Ir7Sn (space group No. 225), ε_[110] = +2.4%, uniaxial by HSE => N(E) within ~0.2 eV of EF 0.515 states/eV per atom
VSSe (space group P63mc) by TASK (remark: not the ground state; doubtful) => N(E) within ~0.2 eV of EF 0.792 states/eV per atom
GaSnBi (space group No. 107), ε_biax = +1% in the (100) plane by r²SCAN => N(E) within ~0.2 eV of EF 0.491 states/eV per atom, mean magnitude of the group velocity on the Fermi surface 11.20 10⁵ m/s, average in-plane stress (σxx + σyy)/2 (tensile > 0) 0.631 GPa
Ca2MgNi4Al3 (space group No. 115) by GGA-PBEsol => N(E) within ~0.2 eV of EF 0.533 states/eV per atom
AgSnBi (space group No. 107) by rev-vdW-DF2 => N(E) within ~0.2 eV of EF 0.434 states/eV per atom
TiPtSe2Te2 (space group P-3m1) by vdW-DF-cx => N(E) within ~0.2 eV of EF 0.313 states/eV per atom
V7Zn (space group I4/mmm) by r²SCAN+SOC => N(E) within ~0.2 eV of EF 1.316 states/eV per atom
Y4Pt3Ga (space group Pmm2), +2% biaxial strain in the (001) plane by HISS+SOC => N(E) within ~0.2 eV of EF 0.501 states/eV per atom, strain-induced change in total energy 6.450 meV atom⁻¹, average in-plane stress (σxx + σyy)/2 (tensile > 0) 2.149 GPa
Hf5TaVC3 (space group No. 156), under 3 GPa by WC => N(E) within ~0.2 eV of EF 0.627 states/eV per atom, spin polarization near EF 3.70 %, highest spin magnetic moment among all atomic sites 0.981 μ_B
Fe3Pd3Mn2 (space group No. 47), ε_biax = -1.6% in the (001) plane by GGA-PBEsol (remark: not the ground state) => N(E) within ~0.2 eV of EF 1.003 states/eV per atom, spin polarization near EF -48.35 %, highest spin magnetic moment among all atomic sites 3.447 μ_B, strain-induced change in total energy 4.904 meV atom⁻¹, average in-plane stress (σxx + σyy)/2 (tensile > 0) -4.146 GPa
WGe2 (space group No. 139), ε_biax = +1.2% in the (001) plane by r²SCAN => N(E) within ~0.2 eV of EF 0.193 states/eV per atom, mean magnitude of the group velocity on the Fermi surface 4.526 10⁵ m/s, strain-induced change in total energy 5.607 meV atom⁻¹, average in-plane stress (σxx + σyy)/2 (tensile > 0) 4.934 GPa
Mo3Re5 (space group No. 123), lattice fixed to that of Mo3Cr5 by GGA-PBEsol => N(E) within ~0.2 eV of EF 0.770 states/eV per atom
SrHfSb (space group No. 139) by optB86b-vdW => N(E) within ~0.2 eV of EF 0.891 states/eV per atom
SrZrPI (space group No. 160) by SCAN (remark: doubtful: the average over energy may be far from the value at the Fermi level itself, and can even change the other way) => N(E) within ~0.2 eV of EF 0.413 states/eV per atom
Ga2NAs (space group No. 160), ε_biax = +0.8% in the (0001) plane by PBEsol+SOC => N(E) within ~0.2 eV of EF 0.116 states/eV per atom
LiAu2 (space group No. 227), lattice fixed to that of LiPt2 by HSE => N(E) within ~0.2 eV of EF 0.191 states/eV per atom